First-principles data

A 2D form of ReOF₂ was studied in optB88-vdW, where its theoretical electronic gap between occupied and empty levels equals 0.000 eV. Within HSE, Sc₂CrF₈(1 1 0) (space group C2/m, monoclinic) (5.1 Å film) is found to have a max. atomic spin moment m_s of 3.318 μB. Mg₂CuAl (space group P4mm, tetragonal) was studied in r²SCAN, where its electronic DOS in a window of about ±0.2 eV centered on the Fermi energy equals 0.326 states/eV per atom and its average Fermi velocity equals 10.36 10⁵ m/s. Pd₅Sn (space group Cmmm, orthorhombic) was studied in r2SCAN-L, where its theoretical band-gap energy equals 0.00 eV.